Calculated properties

When InSc6P2S3 (C2/m) is calculated with DFT (r2SCAN), the calculated band gap is 0.00 eV. We ran hybrid DFT (HSE06) on C13H22O4 (P-1) and found that its calculated band gap is 6.86 eV. When hexagonal BiRb3 (P63/mmc) is calculated with hybrid DFT (HSE06), the calculated band gap is 0.29 eV. When Cs4CdBi2 (R-3m) is calculated with hybrid DFT (HSE06), the calculated band gap is 0.96 eV.